Within r2SCAN+rVV10, a loss peak (mostly the O-H stretch of weakly hydrogen-bonded OH bonded to Si) in the infrared difference spectrum (after less before, reacting groups only, field normal to the surface, 20 cm-1 line width) of the step O-HfCl3* + H2S → O-HfCl2(SH)* + HCl (earlier: HfCl4 binds at O-H and loses Cl as HCl) on α-cristobalite SiO2(101) with 4.9 single silanols per nm² (1.6 nm² cell) (remark: not checked against measurements; the product may have lower forms) is found to have an infrared (IR) absorption intensity lost per simulation cell, as for one line of the same height of 110 km/mol.
An O atom (bonded to 1 In and 3 Zn; 2.98 Å from the defect) at interstitial H (charge -1; as a hydroxyl; nearest metals Zn at 2.4 Å, Zn at 2.5 Å, In at 2.5 Å, Zn at 2.5 Å and In at 2.9 Å) in amorphous phase of In-Ga-Zn-O with 5:1:6 cation stoichiometry was studied in LAK on r2SCAN geometries (remark: such values missed their lab check; a learned potential made the glass; metals trap two of the electrons, and in HSE06 such forms are almost never as stable as charge +1; includes a lasting rearrangement of the glass), where its ¹⁷O C_Q equals 2.08 MHz.
An O atom (bonded to 2 In and 2 Zn at 2.04 to 2.17 Å) in amorphous In-Ga-Zn oxide (In:Ga:Zn = 1:1:2) (defect-free, quenched sample 1) was studied in r2SCAN meta-GGA (remark: such values missed their lab check; a learned potential made the glass), where its ¹⁷O C_Q equals -4.02 MHz and its asymmetry parameter η of the electric field gradient tensor equals 0.58.
the gas-phase dissociative ionization e⁻ + IrMeF2 → IrMeF + F⁺ + 2 e⁻ was studied in ωB97M-V//ωB97X-D3(BJ) (remark: not checked against measurements; a ground state's spin is unsure), where its thermochemical onset at 0 K equals 21.95 eV.
An In atom (bonded to 5 O; 3.66 Å from the defect) at an O vacancy holding one H (charge -1; as H on metal; the missing O was bonded to 2 In and 1 Ga; nearest metals In at 2.0 Å, In at 2.3 Å, Ga at 2.4 Å, Ga at 3.0 Å and Zn at 3.5 Å) in amorphous phase of In-Ga-Zn-O with 3:1:2 cation stoichiometry was studied in LAK on r2SCAN geometries (remark: such values missed their lab check, which had only other elements; a learned potential made the glass; metals trap two of the electrons, and in HSE06 such forms are almost never as stable as charge +1), where its nuclear quadrupole interaction constant C_Q(¹¹⁵In) equals -340 MHz.
Within rev-vdW-DF2, solid Ir(C16H27)(C2H4)2 (C16H27 has SMILES Cc1c(C(C)C)c(C(C)C)[c-](C)c1C(C)C) (molecular crystal, space group P21/c, 4 formula units per primitive cell, hypothetical packing copied from the Rh analogue) (remark: this method missed its lab check on differences between like compounds; this functional's sublimation energies depend on the pseudopotentials) is found to have a static-lattice sublimation energy of 116.4 kJ mol⁻¹, a heat of sublimation at 298 K (approximated as static energy − 2RT) of 111.5 kJ mol⁻¹, a cohesive energy of the crystal relative to unrelaxed molecules of 122.4 kJ mol⁻¹ and an energy change upon gas-phase geometry optimization of a molecule extracted from the crystal of -6.0 kJ mol⁻¹.
Within scalar-relativistic PBE0, the Tc–Pt pair (neutral atoms, isolated) (lowest electronic state found, relative to the separate atoms) (remark: not checked against measurements; lacks spin-orbit coupling, which matters here) is found to have an interaction potential at an internuclear distance of 1.8 Å of 1.395 eV, an interaction potential at an internuclear distance of 2 Å of -2.426 eV and an interaction potential at an internuclear distance of 2.2 Å of -3.572 eV.
Within optB88-vdW//r2SCAN+rVV10, the reaction Mo(NtBu)2(NMe2)2 → Mo(NtBu)2(NMe2)* + NMe2* (Mo(NtBu)2(NMe2)2 = bis(tert-butylimido)bis(dimethylamido)molybdenum) at a full inhibitor layer of trimethoxy(propyl)silane (bound by Si(nPr)(OMe)3 → SiC5H13O2* + CH2O* + ½ H2; 2.0 per nm²) on bare Mo(110) (1.54 nm² cell) (remark: not checked against measurements; the inhibitors move aside, over an unknown barrier) is found to have a ΔE_TS (vs. separated reactants) of 1.65 eV, a reaction barrier from the adsorbed state of 2.80 eV and an increase in TS energy caused by the inhibitor, relative to the uninhibited surface, each at its best site of 5.67 eV.
A Si atom (bonded to 2 H, and to 2 Ru of the surface) of intact adsorbed SiH2 on bare RuAl(110) (coverage 1.00 per nm²) was studied in r2SCAN ΔSCF on r2SCAN+rVV10 geometries (remark: its lab check passed, but had no case like this; at best metastable, as a reacted form is lower), where its Si 2p3/2 core-level binding energy relative to E_F (calibrated against one experimental peak) equals 98.69 eV.
MgAuGa (P-62m) (r2SCAN structure) was studied in HSE06 hybrid DFT, where its v_F (Fermi-surface average) equals 11.1 ×10⁵ m/s.
Within ωB97X-D3(BJ), the transition state of the gas-phase reaction Hf(CH3)2Cp2 + Si(NH2)4 → Hf(NHSi(NH2)3)(CH3)2Cp + CpH (singlet path; second reactant: a molecular model of an amino group; surface modeled: silicon nitride) (remark: another of the model's groups binds in the highest saddle, which may lie too low) is found to have an incipient H–C bond distance of 1.39 Å and a BO_Mayer(H–C) of the forming bond of 0.53.
one Mo atom on a suspended 1H-MoS2 monolayer having a single upper-face S vacancy, with 6% biaxial tensile strain was studied in rev-vdW-DF2 on r2SCAN+rVV10 geometries (remark: not checked against measurements; a trap on the path costs more to leave; assumes that the spin changes freely; leaving the opening costs more), where its penetration barrier from above, relative to the landing site equals 0.21 eV and its energy barrier for penetration through the sheet from below, measured from the landing site equals 1.15 eV.
Within r2SCAN+rVV10, a gain peak (mostly the umbrella of CH3 bonded to Si) in the infrared difference spectrum (after less before, reacting groups only, field normal to the surface, 20 cm-1 line width) of the step O-H* + SiMe3(NMe2) → O-SiMe3* + HNMe2 on OH-terminated 4H-SiC(0001) (one OH per surface Si atom) (1.0 nm² cell) (remark: not checked against measurements; an idealized termination; the product may have lower forms) is found to have an IR intensity gained per cell (single-line equivalent at equal height) of 30 km/mol.
Within DFT (PBEsol), the step (edge ∥ [010]) on the (100) surface (Al termination) of AlNi (#221) (unreconstructed, one layer high, from the vicinal (201) surface with terraces 5.7 Å wide, second lowest-energy edge termination in PBEsol at midway chemical potentials, whose least coordinated atom is Al with 6 neighbours, with 0.5 more Al atoms per period than the crystal and its terraces would have) is found to have a step relaxation energy per period (unrelaxed minus relaxed) of 19 meV, an excess broken bonds over the flat terrace per repeat unit of the step edge (bond length ≤ 2.98 Å) of 6, a periodicity L along the step direction of 2.86 Å and a step height of 2.86 Å.
An O atom (bonded to 1 In and 2 Ga at 1.86 to 2.16 Å) in amorphous ternary oxide containing indium and gallium in a mole ratio of 1 to 2 (defect-free, quenched sample 1) was studied in r2SCAN meta-GGA (remark: such values missed their lab check; a learned potential made the glass), where its ¹⁷O C_Q equals 5.33 MHz and its asymmetry parameter η of the electric field gradient tensor equals 0.58.
gas-phase Mo(CO)3⁺ production via e⁻ + Mo(C6H6)(CO)3 → Mo(CO)3⁺ + C6H6 + 2e⁻ was studied in r2SCAN-D4//ωB97X-D3(BJ) (remark: not checked against measurements), where its thermochemical onset at 0 K equals 10.70 eV.